Calculated properties

## amorphous In-Ga-Zn oxide (In:Ga:Zn = 5:1:6), O atom (bonded to 1 In and 2 Zn at 1.92 to 2.06 Å), defect-free, quenched sample 5
LAK on r2SCAN geometries results
remark: such values missed their lab check; a learned potential made the glass
C_Q(¹⁷O): 4.45 MHz

## bare Pd(111), ordered monolayer of the thiol C8H18S (R-SH → RS* + ½ H2, R = octyl)
r2SCAN+rVV10 on rev-vdW-DF2 geometries results
remark: not checked against measurements; r2SCAN+rVV10's magnetism here may be an artefact; a small difference, which magnifies errors
reaction energy ΔEr per molecule inserted into the monolayer (from 3.81 to 4.36 molecules/nm², negative if downhill): -1.4 eV
reaction energy ΔEr per molecule inserted into the monolayer (from 4.36 to 5.09 molecules/nm², negative if downhill): -1.2 eV

## m-zirconium oxide, Se-for-O substitution, charge +3, spin 1/2, on the O site with 3 Zr at a mean 2.09 Å, about C1 symmetry, nucleus: Zr with 7 O at 2.03 to 2.30 Å and 1 Se at 3.54 Å, 3.54 Å from the atom with the most spin
PBEsol on HSE06 geometries results
remark: this charge is never the stable one; the isotropic part is numerically unsure by about 3 MHz; the isotropic part lacks core polarization
⁹¹Zr isotropic hyperfine coupling constant: -5.00 MHz

## thermal atomic layer deposition of W on W(110) from WF6 and B2H6, with WF6 dosed first, doses: 10 Pa for 2 s then 100 Pa for 10 s, with 5 s purges
a mean-field microkinetic model on RPBE//rev-vdW-DF2 (worse than guessing on published processes) results
remark: this model missed its lab check; no growth of W, with solid WB4 favoured; that may be false, as this functional puts deposition too far uphill
net W GPC at 100 °C: 0.00 atoms/nm²

## TaF4(ads) on Al3Ta(110) (Al-term., 2.9 C2H5/nm² preadsorbed), cell cross-section 1.4 nm^2
RPBE//rev-vdW-DF2 results
remark: the same calculation in rev-vdW-DF2 missed its lab check on clean surfaces
E_ads (negative if bound): -1.81 eV
change in adsorption energy relative to the clean surface (positive = weaker binding): 0.11 eV

## reaction SiH3N(CH3)2* → SiH2N(CH3)2* + H* on Si-terminated PtSi(011) (axes b < a < c) precovered with 3.8 N(CH3)2 per nm², cell cross-section 1.58 nm^2
r2SCAN+rVV10//rev-vdW-DF2 results
remark: the same calculation in rev-vdW-DF2 missed its lab check on clean surfaces' barriers; it binds differently on the clean surface
ΔETS relative to the clean surface (gas-phase reference for both): 0.83 eV

## gaseous Cr(CO)4(NMe3), name: tetracarbonyl(trimethylamine)chromium
G0W0@ωB97X-D3(BJ)//ωB97X-D3(BJ) results
remark: not checked against measurements
negative of the energy of occupied level 7 relative to vacuum, counted from the highest, degenerate levels grouped: 13.9 eV
negative of the energy of occupied level 8 relative to vacuum, counted from the highest, degenerate levels grouped: 14.4 eV
negative of the energy of occupied level 9 relative to vacuum, counted from the highest, degenerate levels grouped: 14.4 eV
negative of the energy of occupied level 10 relative to vacuum, counted from the highest, degenerate levels grouped: 14.7 eV
negative of the energy of occupied level 11 relative to vacuum, counted from the highest, degenerate levels grouped: 14.9 eV
negative of the energy of occupied level 12 relative to vacuum, counted from the highest, degenerate levels grouped: 14.9 eV

## ordered Mg0.125Zn0.875Se [F-43m], Al-for-Zn substitution, site 24g of an ordered alloy, 4 Se neighbours, ⟨d⟩ = 2.46 Å
r2SCAN results
QTAIM charge of the Al atom with the defect in the +1 charge state: 2.25 e

## gallium(III) antimonide [F-43m], shear plane (111), shear direction [11-2], remaining stresses zero
PBEsol results
remark: the same calculation in r2SCAN missed its lab check
ideal shear strength (first maximum of the true stress): 3.19 GPa

## perovskite CaTiO3 with 1 Ca replaced by La and 1 Ti by Sc in a supercell of 8 formula units, single SQS, zero stress, space group P1
r2SCAN+rVV10 results
remark: not checked against measurements
O contribution to the valence band maximum: 0.95
fractional contribution of titanium to the conduction band edge: 0.95

## NbI5(ads) → NbI4(ads) + I(ads) on Si-terminated NbSi2(10-12) at an I precoverage of 5.2 nm⁻², cell cross-section 1.53 nm^2
r2SCAN+rVV10//rev-vdW-DF2 results
remark: the same calculation in rev-vdW-DF2 missed its lab check on clean surfaces' barriers; it may split as it lands; only an estimate, as no saddle converged
activation energy (Ea) relative to the adsorbed reactant state: 0.03 eV

## an O vacancy with added H near the interface of amorphous HfO2 on amorphous Al2O3, 0.1 Å into the amorphous Al2O3 from interface 1
HISS results
remark: one site in one model; the passivant doesn't stay bonded at the defect; its depth differs with its charge; the same calculation in HSE06 missed its lab check
(+3/+1) charge transition level above the a-HfO2 VBM: 4.05 eV